Task: estimate the DD-PBE0 on HSE06 geometries result for C on Al's site next to Ca on Al's site in alpha-Al2O3 (R-3c) (charge -3, spin 1/2, about C1 symmetry, nucleus: Al with 6 O at 1.81 to 2.04 Å, 2.78 Å from the atom with the most spin).
Answer: quadrupole coupling eQVzz/h of ²⁷Al -3.33 MHz and net spin on the atom (in its Voronoi cell) 0.010 electrons

Q: What does HSE06 on r2SCAN geometries give for a Zn atom (bonded to 4 O; 3.25 Å from the defect) at an O vacancy holding two H (charge 0; as two H on metals; the missing O was bonded to 1 Ga and 2 Zn; nearest metals Ga at 1.8 Å, Zn at 2.0 Å, Zn at 2.1 Å, Zn at 2.8 Å and Zn at 3.7 Å) in amorphous Ga-Zn-O with Ga:Zn = 1:1 (remark: such values missed their lab check; a learned potential made the glass)?
A: The quadrupole coupling C_Q of ⁶⁷Zn is -24.6 MHz.

Q: What does RPBE on r2SCAN geometries give for one impact of a neutral 25 eV Br atom on reconstructed β-Si3N4(0001) without any termination (incident along the normal, aimed at a point 0.1 Å from the highest Si atom, on a line that passes 0.10 Å from Si 0.6 Å below the top and 1.66 Å from N at the top, slab at 0 K, at the moment of the greatest force on the projectile) (remark: not checked against measurements; one trajectory, not a mean)?
A: The potential energy (relative to the slab at rest and the projectile far away) is 10.34 eV.

Task: estimate the DFT-PBEsol result for non-polar orthorhombic (Pbcn) HfO2 with Y on 6.25% of the cation sites and Mo on 3.12% of the cation sites (stress-free, one quasi-random Hf29Y2MoO64 cell) (remark: not checked against measurements).
Answer: shortest edge of the pseudocubic cell 4.924 Å, middle edge of the pseudocubic cell 5.208 Å and longest edge of the pseudocubic cell 5.724 Å